According to transition-state theory on r2SCAN+rVV10, the reaction AlCl3 → AlCl2* + Cl* at a full inhibitor layer of aniline (bound by aniline → C6H6N* + ½ H2; 2.7 per nm²), less one molecule per cell, on bare W(110) (1.48 nm² cell, gas at 10 Pa) (remark: not checked against measurements; with estimated vibrations) has an Ea(from adsorbed state, 250 °C) in the Arrhenius rate law of 0.16 eV, a log10 of the forward prefactor in s⁻¹ at 250 °C, with the adsorbed state as the initial state of 13.1, a base-10 logarithm of the unimolecular rate constant from the adsorbed state in s⁻¹ at 250 °C of 11.6, a log10 of the rate constant of the reverse reaction in s⁻¹ at 250 °C of 11.2 and a lg(rf / s⁻¹) per site, reverse reaction excluded, T = 250 °C of 4.3.
At the transition-state theory on HSE06-D3(BJ)//r2SCAN+rVV10 level, tetrakis(dimethylamido)hafnium adsorbed on H-terminated Ge(100)-(2×1), one H per surface dimer atom (1.28 nm² cell) (remark: not checked against measurements) shows a log10 of the first-order rate constant for molecular desorption in s⁻¹ at 150 °C of 10.1, a log10 of the first-order rate constant for molecular desorption in s⁻¹ at 250 °C of 11.8 and a log10 of the first-order rate constant for molecular desorption in s⁻¹ at 350 °C of 12.9.
At the r2SCAN+rVV10 level, the reaction [C6H5N]H* + HfCl4 → [C6H5N]HfCl3* + HCl at a full inhibitor layer of aniline (bound by aniline → C6H6N* + ½ H2; 2.4 per nm²) on pristine Ta(110) (1.23 nm² cell) (remark: not checked against measurements) shows an ETS relative to the separated reactants of 0.27 eV, an activation energy Ea referenced to the adsorbed state of 1.28 eV and an overall reaction energy, separated reactants to separated products of -0.34 eV.
At the transition-state theory on HSE06-D3(BJ)//r2SCAN+rVV10 level, the reaction C4H12NOSi* + H2 → C4H13NOSi + H* at a full inhibitor layer of bis(dimethylamino)dimethylsilane (bound by SiMe2(NMe2)2 + H* → SiC4H12N* + C2H7N; 2.0 per nm²) on amorphous MoO3 with 4.1 OH per nm² (a model of molybdenum's native oxide) (1.46 nm² cell, gas at 10 Pa) (remark: r2SCAN+rVV10 missed its lab check on layers' densities and losses; one patch of a glass that a learned potential made; with estimated vibrations) shows a log10 of the net turnover frequency in s⁻¹ at 150 °C, neglecting competing reactions of -19.1, a log10 of the net turnover frequency in s⁻¹ at 250 °C, neglecting competing reactions of -14.7, a log10 of the net turnover frequency in s⁻¹ at 350 °C, neglecting competing reactions of -11.7 and a log10 of the net turnover frequency in s⁻¹ at 450 °C, neglecting competing reactions of -9.5.
According to r2SCAN+rVV10, tetrakis(dimethylamido)hafnium adsorbed on Ru(0001), with a full layer of H in fcc hollows (1.01 nm² cell) (remark: not checked against measurements) has a non-dissociative adsorption energy (negative if bound) of -1.17 eV.
According to rev-vdW-DF2//r2SCAN+rVV10, the reaction O-H* + Hf(NMe2)4 → O-Hf(NMe2)3* + HNMe2 (Hf(NMe2)4 = tetrakis(dimethylamido)hafnium) at a full inhibitor layer of (dimethylamino)trimethylsilane (bound by SiMe3(NMe2) + H* → SiC3H9* + C2H7N; 2.8 per nm²) on wurtzite CoO(0001) with 5.7 bridging OH per nm² (a model of native cobalt oxide) (1.40 nm² cell) (remark: not checked against measurements; a product has no bond to the surface, and might desorb; a surface atom is drawn up, over an unknown barrier; this method nearly closes the oxide's gap) has an adsorbed-product state energy with respect to the isolated reactants of 0.45 eV and an overall reaction energy, separated reactants to separated products of 1.16 eV.
At the transition-state theory on HSE06-D3(BJ)//r2SCAN+rVV10 level, the reaction O-H* + MoF6 → O-MoF5* + HF at a full inhibitor layer of ethanol (bound by EtOH + OH* → C2H5O* + H2O; 5.4 per nm²), less one molecule per cell, on a-Al₂O₃ with an OH site density of 7.2 sites/nm² (1.11 nm² cell, gas at 10 Pa) (remark: not checked against measurements; one patch of a glass that a learned potential made; the slab has a lower form; with estimated vibrations) shows a log10 of the net turnover frequency in s⁻¹ at 250 °C, neglecting competing reactions of -8.7, a log10 of the net turnover frequency in s⁻¹ at 400 °C, neglecting competing reactions of -7.0 and a log10 of the net turnover frequency in s⁻¹ at 550 °C, neglecting competing reactions of -5.8.
At the rev-vdW-DF2//r2SCAN+rVV10 level, the reaction Ru(tmm)(CO)3 → Ru(tmm)(CO)2* + CO (Ru(tmm)(CO)3 = tricarbonyl(trimethylenemethane)ruthenium) at a full inhibitor layer of (dimethylamino)trimethylsilane (bound by SiMe3(NMe2) + H* → SiC3H9* + C2H7N; 3.1 per nm²) on m-HfO₂(1̄11) with surface hydroxyls present as bridging OH (2.3 nm⁻²) and terminal OH (2.3 nm⁻²) (1.31 nm² cell) (remark: not checked against measurements; from a constrained structure, not a true saddle) shows an ETS relative to the separated reactants of 4.61 eV, an activation energy Ea referenced to the adsorbed state of 4.97 eV and a transition-state destabilization by the inhibitor (positive if raised), inhibited minus uninhibited surface at their respective best sites of 3.81 eV.
According to r2SCAN+rVV10, bis(ethylcyclopentadienyl)ruthenium adsorbed on a full inhibitor layer of butanethiol (bound by BuSH → C4H9S* + H*; 2.5 per nm²) on bare TiC(100) surface (1.21 nm² cell) (remark: not checked against measurements) has a non-dissociative adsorption energy (negative if bound) of -1.03 eV.
According to transition-state theory on optB88-vdW//r2SCAN+rVV10, the reaction N-H* + MoOCl4 → N-MoOCl3* + HCl on (101) surface of α-cristobalite SiO₂ at a coverage of 4.9 NH₂ nm⁻² (1.63 nm² cell, gas at 10 Pa) (remark: r2SCAN+rVV10 missed its lab check on sticking probabilities; the slab has a lower form; the surface is metastable, as it has a lower form) has an Ea(from adsorbed state, 250 °C) in the Arrhenius rate law of 0.72 eV, a base-10 logarithm of the unimolecular rate constant from the adsorbed state in s⁻¹ at 250 °C of 5.2 and a lg of the reactive collision probability at the surface at 250 °C of -0.9.
According to rev-vdW-DF2//r2SCAN+rVV10, the reaction Ru(EtCp)2 → Ru(EtCp)* + EtCp* (Ru(EtCp)2 = bis(ethylcyclopentadienyl)ruthenium) on pristine Cu(110) (1.08 nm² cell) (remark: r2SCAN+rVV10 missed its lab check on barriers; crowded by its periodic images; the saddle covers only part of the step) has an activation energy Ea referenced to the adsorbed state of 1.15 eV.
According to transition-state theory on r2SCAN+rVV10, the reaction MoO2(acac)* + H2 → MoHO2* + Hacac on a-Ta₂O₅/O-MoO₂(acac)* with 4.7 OH nm⁻², formed via O-H* + MoO₂(acac)2 → O-MoO₂(acac)* + Hacac (1.27 nm² cell, gas at 10 Pa) (remark: not checked against measurements; one patch of a glass that a learned potential made; the precursor's own reaction is doubtful; the reference surface relaxed to a lower form; the slab has a lower form) has a log10 of the net turnover frequency in s⁻¹ at 150 °C, neglecting competing reactions of -13.1, a log10 of the net turnover frequency in s⁻¹ at 250 °C, neglecting competing reactions of -9.9, a log10 of the net turnover frequency in s⁻¹ at 350 °C, neglecting competing reactions of -7.8 and a log10 of the net turnover frequency in s⁻¹ at 450 °C, neglecting competing reactions of -6.3.
At the rev-vdW-DF2//r2SCAN+rVV10 level, Mo(CO)6 adsorbed on a full inhibitor layer of hexanethiol (bound by HexSH → C6H13S* + ½ H2; 5.6 per nm²), less one molecule per cell, on bare TiN(100) surface (1.78 nm² cell) (remark: not checked against measurements) shows a non-dissociative adsorption energy (negative if bound) of -0.43 eV.
According to transition-state theory on r2SCAN+rVV10, tricarbonyl(trimethylenemethane)ruthenium adsorbed on a full inhibitor layer of 3-hexyne (bound by hexyne → C6H9* + ½ H2; 3.0 per nm²) on pristine Pt(111) (1.67 nm² cell) (remark: not checked against measurements; with estimated vibrations) has an Arrhenius desorption activation energy of the intact molecule at 250 °C of 0.53 eV, a log10(ν_des / s⁻¹) for desorption of the intact molecule at 250 °C of 17.6, a log10 of the first-order rate constant for molecular desorption in s⁻¹ at 150 °C of 11.2 and a log10 of the first-order rate constant for molecular desorption in s⁻¹ at 250 °C of 12.4.
At the rev-vdW-DF2//r2SCAN+rVV10 level, the reaction Si-H* + MoOCl4 → Si-Cl* + MoHOCl3 on H-passivated Si(110) with a single H bonded to every outermost Si atom (1.25 nm² cell) (remark: not checked against measurements; the gaseous product is hardly bound there) shows an adsorbed-product state energy with respect to the isolated reactants of -0.08 eV.
At the r2SCAN+rVV10 level, the reaction [C4H9S]* + Ru(tmm)(CO)3 → [C4H9S]Ru(tmm)(CO)2* + CO (Ru(tmm)(CO)3 = tricarbonyl(trimethylenemethane)ruthenium) at a full inhibitor layer of butanethiol (bound by BuSH → C4H9S* + ½ H2; 5.0 per nm²), less one molecule per cell, on Mo(110), with half a layer of O in threefold hollows (2×1) (1.82 nm² cell) (remark: not checked against measurements; a higher saddle may lie on the way; an unconfirmed saddle; the reference layer relaxed to a lower form) shows an ETS relative to the separated reactants of 1.75 eV and an activation energy Ea referenced to the adsorbed state of 2.23 eV.
According to r2SCAN+rVV10, the reaction Mo(CO)6 → MoC6O6* (in which the surface's O-H bond parts) on hydroxylated (0001) surface of wurtzite ZnO with 5.6 bridging OH groups per nm² (1.08 nm² cell) (remark: the polar slab has an unscreened field) has a dTS(C–O) of the bond formed in the reaction of 1.87 angstrom, a dTS(O–H) of the bond cleaved in the reaction of 0.98 angstrom, a lower bound on ν_imag of the transition state of 103 1/cm and a zero-point vibrational energy (ZPVE) correction to the transition-state energy vs separated reactants of 0.02 eV.
According to transition-state theory on rev-vdW-DF2//r2SCAN+rVV10, the reaction O-H* + Ru(EtCp)(NC4H4) → O-Ru(EtCp)* + pyrrole (Ru(EtCp)(NC4H4) = (ethylcyclopentadienyl)(pyrrolyl)ruthenium) on a-TiO₂ with an OH site density of 4.1 sites/nm² (1.46 nm² cell, gas at 10 Pa) (remark: not checked against measurements; one patch of a glass that a learned potential made) has a log10 k_des (k_des in s⁻¹) for the gaseous product at 250 °C of 10.3.
At the optB88-vdW//r2SCAN+rVV10 level, H2 adsorbed on β-Si3N4(0001) with 6.0 OH and 6.0 NH per nm², carrying the product of Ru(chd)(CO)3 → Ru(chd)(CO)2* + CO (1.50 nm² cell) (remark: not checked against measurements; the reference surface relaxed to a lower form; the slab has a lower form) shows a non-dissociative adsorption energy (negative if bound) of -0.10 eV.
According to transition-state theory on rev-vdW-DF2//r2SCAN+rVV10, the reaction HfCp(NMe2)3 → C11H22HfN3* + H* (by C-H scission; HfCp(NMe2)3 = (cyclopentadienyl)tris(dimethylamido)hafnium) on bare NiSi(010), in the setting Pnma, whose b is the shortest axis (1.13 nm² cell, gas at 10 Pa) (remark: this method missed its lab check on sticking probabilities; crowded by its periodic images; the slab has a lower form) has an Ea(from adsorbed state, 250 °C) in the Arrhenius rate law of 1.12 eV, a base-10 logarithm of the unimolecular rate constant from the adsorbed state in s⁻¹ at 250 °C of 0.2, a log10 of the rate constant of the reverse reaction in s⁻¹ at 250 °C of 8.8 and a lg of the reactive collision probability at the surface at 250 °C of -5.3.
At the r2SCAN+rVV10 level, HfCl4 adsorbed on a full inhibitor layer of butanethiol (bound by BuSH → C4H9S* + ½ H2; 5.7 per nm²), less one molecule per cell, on pristine Ir(111) (1.59 nm² cell) shows a nearest-neighbor distance from the molecule's Hf to surface Ir of 2.70 angstrom, a nearest-neighbor distance from the molecule's Cl to surface Ir of 2.40 angstrom, a z(Hf, precursor) − z(top heavy atom, undisturbed layer) of -4.5 angstrom and a net Bader charge on the adsorbed molecule of -0.22 e.
At the transition-state theory on rev-vdW-DF2//r2SCAN+rVV10 level, trichloro(cyclopentadienyl)hafnium adsorbed on bare cubic TaN(100), distorted (1.54 nm² cell, gas at 10 Pa) (remark: not checked against measurements; a structure isn't fully relaxed; its electronic state is in doubt; the ideal slab's distortion is peculiar to this cell) shows a log10 θeq of the intact molecule at 250 °C, neglecting reactions of 0.0.
According to transition-state theory on rev-vdW-DF2//r2SCAN+rVV10 (no better than guessing on published processes), the initial uptake of (cyclopentadienyl)trimethoxohafnium with no inhibitor on bare Cu(111) versus hydroxylated monoclinic ZrO₂(1̄11), with 4.5 bridging OH per nm² (precursor at 10 Pa) (remark: this method missed its lab check on sticking probabilities; first steps on ideal surfaces, not a film's selectivity; this approach missed its lab check on selectivity; uptake on ZrO2 may be too high) has a log10 of the Cu(111)/ZrO₂ uptake rate ratio at 150 °C of -7.6 and a log10 of the Cu(111)/ZrO₂ uptake rate ratio at 250 °C of -7.7.
At the transition-state theory on ωB97M-V//r2SCAN+rVV10 level, the reaction O-H* + HfCl4 → O-HfCl3* + HCl at a full inhibitor layer of butylphosphonic acid (bound by BuPO3H2 + OH* → PC4H10O3* + H2O; 1.4 per nm²) on amorphous WO3 with 4.1 OH per nm² (a model of tungsten's native oxide) (1.46 nm² cell, gas at 10 Pa) (remark: not checked against measurements; one patch of a glass that a learned potential made; with estimated vibrations) shows a base-10 logarithm of the unimolecular rate constant from the adsorbed state in s⁻¹ at 250 °C of 5.6.